Computed values

Formula & Case & Functional & Remark & Si-29 contact hyperfine constant [MHz] & b(²⁹Si) (A∥ = a + 2b) [MHz] \\
\hline
4H-silicon carbide & Si-Mg pair (SiC–MgSi), 4H polytype, charge +3, spin 1/2, on the quasi-cubic site of C and the quasi-cubic site of Si, about Cs symmetry, nucleus: Si with 4 C at 1.88 to 1.93 Å, 2.93 Å from the atom with the most spin & r2SCAN on HSE06 geometries & the isotropic part lacks core polarization & -21.9 & -1.87 \\
silicon & Ge-Au pair (GeSi–AuSi), charge 0, spin 3/2, about C3v symmetry, nucleus: Si with 4 Si at 2.35 to 2.36 Å, 6.02 Å from the atom with the most spin, mean of 3 alike & HSE06 & the ground state is unsure; the isotropic part lacks core polarization & -6.98 & -1.47 \\